{"formula": "TiCu2Al", "sg": "#225", "case": "biaxially strained by +1% in the (110) plane", "xc": "r2SCAN+D3(BJ)-ATM", "electronic DOS in a window of about ±0.2 eV centered on the Fermi energy [states/eV per atom]": 0.399, "average band velocity magnitude at EF [10⁵ m/s]": 5.304, "ΔE vs. the undeformed cell [meV atom⁻¹]": 2.472, "⟨σ∥⟩ (tension positive) [GPa]": 2.953}
{"formula": "WNi4", "sg": "#87", "case": "under uniaxial strain of -1% in the [100] direction", "xc": "r²SCAN", "electronic DOS in a window of about ±0.2 eV centered on the Fermi energy [states/eV per atom]": 0.880, "ΔE vs. the undeformed cell [meV atom⁻¹]": 0.701, "longitudinal stress in uniaxial tension (+) or compression (−) [GPa]": -1.881}
{"formula": "Mo3Au2", "sg": "#139", "xc": "r²SCAN", "electronic DOS in a window of about ±0.2 eV centered on the Fermi energy [states/eV per atom]": 0.650}
{"formula": "ScGe2SbSe5", "sg": "#156", "xc": "HSE12s", "electronic DOS in a window of about ±0.2 eV centered on the Fermi energy [states/eV per atom]": 0.126}
{"formula": "BaAsSi", "sg": "#187", "xc": "vdW-DF3-opt2", "electronic DOS in a window of about ±0.2 eV centered on the Fermi energy [states/eV per atom]": 0.486, "average band velocity magnitude at EF [10⁵ m/s]": 6.358}
{"formula": "Zr6GaSi", "sg": "#200", "xc": "HISS", "electronic DOS in a window of about ±0.2 eV centered on the Fermi energy [states/eV per atom]": 1.025}
{"formula": "NiSiP2", "sg": "#115", "xc": "LDA", "electronic DOS in a window of about ±0.2 eV centered on the Fermi energy [states/eV per atom]": 0.387, "average band velocity magnitude at EF [10⁵ m/s]": 5.482, "G_VRH [GPa]": 42.65, "Young's modulus E in the Hill approximation [GPa]": 115.1, "elastic tensor component C11 [GPa]": 179.3, "elastic tensor component C12 [GPa]": 68.99}
{"formula": "PtSeTe", "sg": "#12", "case": "strained +2.25% in shear between [010] and [001]", "xc": "r2SCAN+D3(BJ)", "electronic DOS in a window of about ±0.2 eV centered on the Fermi energy [states/eV per atom]": 0.334, "ΔE vs. the undeformed cell [meV atom⁻¹]": 2.017, "tangential stress [GPa]": 1.247}
{"formula": "Pt2AgB", "sg": "#160", "xc": "HSE06", "electronic DOS in a window of about ±0.2 eV centered on the Fermi energy [states/eV per atom]": 0.192, "average band velocity magnitude at EF [10⁵ m/s]": 8.196}
{"formula": "Si2Ge3C", "sg": "#44", "case": "biaxially strained by -0.5% in the (001) plane", "xc": "r²SCAN", "electronic DOS in a window of about ±0.2 eV centered on the Fermi energy [states/eV per atom]": 0.026, "ΔE vs. the undeformed cell [meV atom⁻¹]": 0.556, "⟨σ∥⟩ (tension positive) [GPa]": -0.998}
{"formula": "Sr2RuGa", "sg": "#160", "case": "biaxially strained by +1.5% in the (0001) plane", "xc": "r2SCAN+rVV10", "electronic DOS in a window of about ±0.2 eV centered on the Fermi energy [states/eV per atom]": 0.807, "average band velocity magnitude at EF [10⁵ m/s]": 3.791, "ΔE vs. the undeformed cell [meV atom⁻¹]": 5.008, "⟨σ∥⟩ (tension positive) [GPa]": 1.603}
{"formula": "SrRh3Sn2", "sg": "#183", "case": "at the lattice parameters of CaRh3Sn2", "xc": "PBEsol", "electronic DOS in a window of about ±0.2 eV centered on the Fermi energy [states/eV per atom]": 0.535, "direction-averaged ωp [eV]": 4.607, "Drude ħω_p (ab-plane component) [eV]": 2.668, "intraband plasma energy for polarisation parallel to the c axis [eV]": 7.031, "direction-averaged resistivity scaling figure of merit (ρ0λ) [10⁻¹⁶ Ω m²]": 14.45, "in-plane ρ0 × λ (⊥ c) [10⁻¹⁶ Ω m²]": 31.91}
{"formula": "SnSi3", "sg": "P-3m1", "case": "on the lattice of GeSi3", "xc": "r²SCAN", "electronic DOS in a window of about ±0.2 eV centered on the Fermi energy [states/eV per atom]": 0.088}
{"formula": "NiTe2", "sg": "#58", "xc": "OFR2", "electronic DOS in a window of about ±0.2 eV centered on the Fermi energy [states/eV per atom]": 0.615}
{"formula": "BaAu2SiTe3Se", "sg": "Cm", "case": "on the lattice of BaAg2SiTe3Se", "xc": "vdW-DF2", "electronic DOS in a window of about ±0.2 eV centered on the Fermi energy [states/eV per atom]": 0.050}
{"formula": "LiTiZnGa", "sg": "#47", "case": "at the lattice parameters of MgTiZnGa", "xc": "HSEsol", "electronic DOS in a window of about ±0.2 eV centered on the Fermi energy [states/eV per atom]": 0.362, "average band velocity magnitude at EF [10⁵ m/s]": 5.478}
{"formula": "LaNi2Ge2", "sg": "#139", "xc": "PBEsol", "electronic DOS in a window of about ±0.2 eV centered on the Fermi energy [states/eV per atom]": 0.821, "direction-averaged ωp [eV]": 4.516, "Drude ħω_p (ab-plane component) [eV]": 4.121, "intraband plasma energy for polarisation parallel to the c axis [eV]": 5.218, "direction-averaged resistivity scaling figure of merit (ρ0λ) [10⁻¹⁶ Ω m²]": 11.54, "in-plane ρ0 × λ (⊥ c) [10⁻¹⁶ Ω m²]": 12.79}
{"formula": "In2Ga3As3Bi2", "sg": "#160", "xc": "rMS-RPBEl", "remark": "doubtful: the cell isn't fully relaxed", "electronic DOS in a window of about ±0.2 eV centered on the Fermi energy [states/eV per atom]": 0.126}
{"formula": "LaZnAs", "sg": "P63/mmc", "xc": "LDA", "electronic DOS in a window of about ±0.2 eV centered on the Fermi energy [states/eV per atom]": 0.291}
{"formula": "CaLaMg4", "sg": "#44", "case": "at the lattice parameters of CaLaIn4", "xc": "r²SCAN", "electronic DOS in a window of about ±0.2 eV centered on the Fermi energy [states/eV per atom]": 1.051}
{"formula": "LaPd2Al3", "sg": "#191", "xc": "WC", "electronic DOS in a window of about ±0.2 eV centered on the Fermi energy [states/eV per atom]": 0.480}
{"formula": "AgCuAl", "sg": "#69", "xc": "HSEsol", "electronic DOS in a window of about ±0.2 eV centered on the Fermi energy [states/eV per atom]": 0.257}
{"formula": "Zr3InB", "sg": "Pm-3m", "xc": "WC", "electronic DOS in a window of about ±0.2 eV centered on the Fermi energy [states/eV per atom]": 0.607}
{"formula": "CaLaRu2Sn2", "sg": "#99", "case": "+4.5% biaxial strain parallel to (001), zero out-of-plane strain", "xc": "r²SCAN", "electronic DOS in a window of about ±0.2 eV centered on the Fermi energy [states/eV per atom]": 0.557, "ΔE vs. the undeformed cell [meV atom⁻¹]": 58.09, "⟨σ∥⟩ (tension positive) [GPa]": 7.712}